Calculated properties

## Mn2Ga2Se5, atomically thin sheet, two layers, turned 180°, Se over a deeper Se
rVV10 results
remark: doubtful
spin polarisation near the Fermi level: -0.32 %

## TiFe2Ga [P4/mmm]
DFT (PBEsol) results
remark: doubtful
spin polarisation near the Fermi level: -26.01 %